Calculated properties

crystal  space group  case  functional  remark  result
CuGe2La2Pd  P-6m2  neutral germanium vacancy (next to 3 Pd), 24-atom simulation cell  SG4  doubtful: the cell's symmetry or starting geometry may have kept it from a lower structure  density of states within about 0.4 eV of the Fermi level 0.574 states/eV per atom
ScSnO2  R-3m  (11-20) surface, 6.4 Å film  r²SCAN  -  mean distance to the nearest neighbour 2.064 Å; distance between the film's outermost nuclei 5.020 Å; shortest distance between two atoms 1.972 Å
Nb5VW4  P4/mmm  (1 0 1) facet, t_film = 6.3 Å  GGA-PBEsol  -  density of states within about 0.2 eV of the Fermi level 1.184 states/eV per atom
Cs2TiF6  Fm-3m  (110) surface, 12.7 Å film  r2SCAN+D3(BJ)-ATM+SOC  -  electron affinity 3.33 eV
CoFeNi3  Cmcm  (0 0 1) facet, t_film = 3.5 Å  GGA-PBEsol  -  density of states within about 0.2 eV of the Fermi level 1.111 states/eV per atom; spin polarisation near the Fermi level -65.30 %; largest spin moment on one atom 2.936 μB
CNbTa3  C2/m  (1 1 0) facet, t_film = 6.3 Å  r2SCAN+SOC  -  density of states within about 0.2 eV of the Fermi level 0.794 states/eV per atom
wadsleyite (Mg2SiO4)  Imma  Cr substituting for Si, 1 in 4  r²SCAN  -  net spin moment of the cell 1.999 μB
F4O2Rb2Te  I4/m  (1 0 1) facet, t_film = 10.2 Å  HISS+SOC  -  theoretical smallest direct gap 6.478 eV
BaCoO5Ru  C2/c  (0 1 0) facet, t_film = 9.3 Å  WC  doubtful  density of states within about 0.2 eV of the Fermi level 0.507 states/eV per atom; spin polarisation near the Fermi level -63.26 %; largest spin moment on one atom 2.568 μB
PdTi4  I4/mmm  -  GGA-PBEsol  -  density of states within about 0.4 eV of the Fermi level 1.296 states/eV per atom
P2PdW  P6_3/mmc  -  GGA-PBEsol  -  elastic constant C44 112.8 GPa; Poisson's ratio (Hill average) 0.326; longitudinal speed of sound in a polycrystal 5.569 km/s; transverse speed of sound in a polycrystal 2.830 km/s; elastic Debye temperature 384.6 K
Ba2Ir2Al7In  P2/m  -  r²SCAN  -  mean distance from In to its 2 nearest neighbours 2.598 Å; mean distance from Al to its 2 nearest neighbours 2.591 Å